Compound  Space group  Case  Method  Adsorption energy of whole H2O in r2SCAN [eV]
(112)-oriented NpRuGa₂ surface  Cmcm  -  r2SCAN  -0.91
Ru2TiSi  Fm-3m  (110) surface  r2SCAN  -0.94
(010)-oriented TiGe₂ surface  Cmcm  -  r2SCAN  -0.74
(001)-oriented LiZrGe surface  P4/nmm  -  r2SCAN  -0.96
(111̄)-oriented LuMnSn₂ surface  P2₁/m  -  r2SCAN  -0.96
Ti5VC4  C2/m  (100) surface  r2SCAN  -0.89
(100)-oriented Zr₅SiSb₂ surface  I4/mcm  -  r2SCAN  -1.06
(101̄)-oriented La₄GeAsTe₂ surface  P2/m  -  r2SCAN  -0.82
(001)-oriented Na₃SnSb₃ surface  Cm  -  r2SCAN  -0.71
(311̄)-oriented Zr₄BN₂ surface  C2/m  -  r2SCAN  -0.86
(112̄1)-oriented Fe2P-type Pd₂Ge surface  -  -  r2SCAN  -0.30
(110)-oriented LaRu₄B₄ surface  P4₂/n  -  r2SCAN  -1.16
(001)-oriented Ta₅Rh surface  Cmmm  -  r2SCAN  -1.10
(311̄)-oriented Hf₂Ta₂C₃ surface  C2/m  -  r2SCAN  -0.80
(112)-oriented Ta₂CoB₂ surface  Immm  -  r2SCAN  -1.02
Zr3Ru4In  Im-3m  (110) surface  r2SCAN  -0.88
(112̄1)-oriented WC-type CrC surface  -  -  r2SCAN  -0.89
(111)-oriented FeIr₃ surface  Pm3̄m  -  r2SCAN  -0.47
Bi5Se5S2  C2/m  (001) surface  r2SCAN  -0.39
(0001)-oriented La₂Ir₇ surface  R3̄m  -  r2SCAN  -0.81
W  Pm-3n  (100) surface  r2SCAN  -1.01
(201̄)-oriented La₄Co₂Sn₅ surface  C2/m  -  r2SCAN  -0.95
(001)-oriented Heusler Co₂MnGa surface  Fm3̄m  -  r2SCAN  -0.54
TiVB4  P6/mmm  (10-12) surface  r2SCAN  -0.69